Compound  Case  Functional  Remark  Base-10 logarithm of the reaction probability per incident gas molecule at 300 °C, if not blocked by the layer
the reaction CO* → C* + O* on Mo(110) precovered with 2.3 acac per nm²  1.75 nm² cell, acac: acetylacetonate  harmonic transition-state theory on rev-vdW-DF2  this method missed its lab check on clean surfaces' barriers; the layer has a lower arrangement that the search missed; any barrier to entering the layer is left out  0.0
the reaction Ru(cymene)(tmm)* → Ru(cymene)* + tmm* on Ru(0001) precovered with 7.5 CO per nm²  1.59 nm² cell, cymene: p-cymene, tmm: trimethylenemethane  harmonic transition-state theory on rev-vdW-DF2  this method missed its lab check on clean surfaces' barriers; the path may rise further; any barrier to entering the layer is left out; only an estimate, as no saddle converged; may be too fast, as any rise to the separated fragments isn't counted  0.0